Simulation summary

Q: What does HISS give for a Se vacancy near the amorphous Al$_{2}$O$_{3}$/monolayer WSe$_{2}$ interface (depth 1.5 Å in the WSe$_{2}$ monolayer from interface 2, 3 W neighbours) (remark: one site in one model; shallow levels aren't counted)?
A: The stable charge with the Fermi level at the VBM of monolayer WSe2 is 0.00 e and the stable charge with the Fermi level at the CBM of monolayer WSe2 is -2 e.

Task: estimate the HISS result for an extra hydrogen atom in an interstitial position near the boundary between HfO$_{2}$ (amorphous) and WSe$_{2}$ (monolayer) (amorphous HfO$_{2}$ layer, 5.3 Å away from interface 1, bonded to 1 oxygen when the charge is +1 and to 3 hafnium when it is -1) (remark: one site in one model; shallow levels aren't counted; its depth differs with its charge).
Answer: stable charge with the Fermi level at the VBM of monolayer WSe2 1 e and stable charge with the Fermi level at the CBM of monolayer WSe2 -1 e